DFT results

WGa12 (Im-3) was studied in HSE06, where its DOS near E$_F$ (about ±0.4 eV) equals 0.242 states/eV per atom.
lutetium gallium oxide (LuGaO$_3$) (Imma) was studied in r2SCAN, where its electron effective mass m* equals 0.39 m₀.
Within r2SCAN, the Mn-Pd compound MnPd$_5$ (Amm2) is found to have a net magnetic moment μ of 0.9 μ_B/atom.
KBaSb (F-43m) was studied in PBEsol, where its Voigt–Reuss–Hill shear modulus equals 9.79 GPa, its E$_{VRH}$ equals 25.39 GPa, its elastic stiffness coefficient c$_{11}$ equals 36.75 GPa, its elastic stiffness coefficient c$_{12}$ equals 12.84 GPa and its elastic stiffness coefficient c$_{44}$ equals 8.56 GPa.
Within r2SCAN, BaSrNiSbO6 (F-43m) (+2% biaxial strain in the (001) plane, other dimensions held) is found to have a DOS near E$_F$ (about ±0.2 eV) of 0.170 states/eV per atom, an energy difference ΔE with respect to the unstrained lattice of 10.06 meV atom⁻¹ and an average in-plane stress (tensile positive) of 6.522 GPa.
Within r2SCAN, gold gallium carbide (Au$_2$Ga$_2$C$_3$) (R3m) is found to have a ΔE$_f$ of 1.1 eV per atom.
Ti$_4$PbC$_2$Se (P$\bar{6}$m2) was studied in PBEsol, where its volume equals 14 A^3/atom.
the V-Co compound VCo$_3$ (I4/mmm) was studied in PET-OMat-S (machine-learned potential), where its ΔE$_f$ equals -0.1 eV per atom.